r2SCAN+rVV10 gives a shorted capacitor of polar (Pca21) HfO2 (001) between Mo(110) electrodes (8 cation planes thick, bcc Mo strained to fit the film, abrupt single-domain model, polarization counted from cubic fluorite, with 1/2 O removed and 1/2 N added for each outermost cation at its top interface, polarized toward the top interface, planes counted from the interface that the polarization points away from) (remark: not checked against measurements) an out-of-plane polar cation-anion offset in cation plane 2 of 0.26 Å, an out-of-plane polar cation-anion offset in cation plane 3 of 0.27 Å, an out-of-plane polar cation-anion offset in cation plane 4 of 0.27 Å, an out-of-plane polar cation-anion offset in cation plane 5 of 0.28 Å, an out-of-plane polar cation-anion offset in cation plane 6 of 0.28 Å and an out-of-plane polar cation-anion offset in cation plane 7 of 0.28 Å.
r2SCAN+rVV10 predicts that a short-circuited metal-insulator-metal stack (metal: Mo(110), insulator: wurtzite Al0.67Sc0.33N(0001)) (8 cation planes thick, ordered alloy with zigzag chains of the rarer cation, bcc Mo strained to fit the film, abrupt single-domain model, with 1/3 N removed and 1/3 O added for each outermost cation at its top interface, polarized away from the top interface, planes counted from the interface that the polarization points away from) (remark: not checked against measurements) has an out-of-plane polar cation-anion offset in cation plane 2 of 0.52 Å, an out-of-plane polar cation-anion offset in cation plane 3 of 0.52 Å, an out-of-plane polar cation-anion offset in cation plane 4 of 0.52 Å, an out-of-plane polar cation-anion offset in cation plane 5 of 0.52 Å, an out-of-plane polar cation-anion offset in cation plane 6 of 0.52 Å and an out-of-plane polar cation-anion offset in cation plane 7 of 0.51 Å.